Computed values

[GGA-PBE] GeSi4 (C2), neutral Ge vacancy, 30-atom cell, Ge-rich (remark: doubtful: it includes the strain energy of another functional's geometry): formation energy = 3.44 eV
[GGA-PBEsol] ordered Hf0.25Ti1.75N (#38): density of states within about 0.4 eV of the Fermi level = 0.499 states/eV per atom
[HSEsol] 1T-Sc2CCl2 (P-3m1), sheet, 2 layers: theoretical band gap = 1.63 eV
[HSE06@PBE] MoSSe (#8): theoretical smallest direct gap = 1.886 eV
[PBE+D3(BJ)] TiSnS4 (#10), 2D sheet, 2 ML (remark: doubtful): work function = 6.35 eV
[GGA-PBE] LaLuY2N3F3 (#6): hole mass (harmonic mean over directions) = 0.922 m_e
[GGA-PBEsol] Fe2B (diiron boride) (#140), S_B defect, substituted fraction x = 1/8: lattice constant a = 5.013 Å, lattice constant c = 4.231 Å, mean distance from the doped site to its 10 nearest neighbours = 2.211 Å, change in volume per atom = 3.043 %
[HSE03] TiPS3 (R-3) (remark: doubtful): largest spin moment on one atom = 1.060 μB
[SevenNet-0 (machine-learned potential)] rhombohedral lanthanum aluminate (#167): formation energy = -3.34 eV/atom [experiment: formation enthalpy = -1801.6 kJ/mol (perovskite, 298 K)]
[HSE06@PBE] GeSi2N4 (P21/m), (010) surface, 7.4 Å film: ionization potential = 6.72 eV
[PET-OMat-S (machine-learned potential)] Mg4Sn2SiGeN8 (#1): shear modulus (Hill average) = 74.59 GPa, Young's modulus (Hill average) = 188.7 GPa, highest zone-centre vibration of the computed cell = 786.9 cm⁻¹, energy of mixing from Mg2SnGeN4 and Mg2SnSiN4 in the Pc structure = -0.383 meV/atom, Poisson's ratio (Hill average) = 0.265, longitudinal speed of sound in a polycrystal = 7.263 km/s
[MACE-MPA-0+D3(BJ) (machine-learned potential)] ordered AlP0.5Sb0.5 (#115), neutral Al_Sb defect, 32-atom simulation cell, with respect to the elemental phases: formation energy = 1.58 eV
[GGA-PBE] CaAl2C2 (#10), (110) face, film thickness 5.0 Å: electron affinity = 3.17 eV
[GGA-PBEsol] AlGa3PAs2Sb (#1), neutral P_i defect, supercell size: 32 atoms: largest shift of a host atom = 0.676 Å
[GGA-PBEsol] α-molybdenum diboride (#191), (10-11) face, film thickness 6.1 Å: density of states within about 0.2 eV of the Fermi level = 0.369 states/eV per atom
[DFT-LDA] Ta4NbC5 (R-3m), Hf substituting for Ta (site 2 of 2), 25% Hf: density of states within about 0.4 eV of the Fermi level = 0.286 states/eV per atom